First-principles data

Cr4AlB6 MAB phase(001) slab, terminated by AlB6 over 4 Cr | r²SCAN | workfunction 5.3 eV
MgZrZnIn(001) slab in Pmmm, no. 47, terminated by MgZn over ZrIn | r²SCAN | workfunction 3.3 eV